DFT results

compound & case & functional & remark & ground-state QTAIM charge of Ru [e] & q$_{Bader}$(Ru) with the core hole (hole charge included) [e] & range of initial-state Ru 3d5/2 core-level shifts among like atoms (max − min) [eV] \\
\hline
pristine Ru(0001) & surface Ru atom (bonded to 9 Ru, and to Cl of the adsorbate; level with the adsorbate-free surface's top heavy atom; one of 6 alike) beside reacted GaCl3 (split into ClGa (on Ru) and 2 × Cl (on Ru)), coverage = 0.99/nm2 & r²SCAN on r²SCAN+rVV10 geometries & other products may be lower & 0.08 & -0.20 & 0.06 \\